Simulation summary

[PBEsol (partly with r²SCAN force constants) + T-matrix and Boltzmann transport] beta-Si3N4 in P63/m, zinc interstitial, N_defect = 1e20 cm^-3, charge state +2, free-carrier scattering omitted (remark: the same calculation in r2SCAN missed its lab check on dopants that give free carriers; the defect's scattering is probably a little low; this method makes the pure crystal's conductivity far too high; rough, as an atom is too loosely held to be harmonic): mean phonon-defect scattering rate at 2 THz (force-constant perturbation only) = 0.41 ns⁻¹, mean phonon-defect scattering rate at 3 THz (force-constant perturbation only) = 3.5 ns⁻¹, mean phonon-defect scattering rate at 4 THz (force-constant perturbation only) = 4.5 ns⁻¹, mean phonon-defect scattering rate at 6 THz (force-constant perturbation only) = 36 ns⁻¹, mean phonon-defect scattering rate at 8 THz (force-constant perturbation only) = 71 ns⁻¹, mean phonon-defect scattering rate at 12 THz (force-constant perturbation only) = 71 ns⁻¹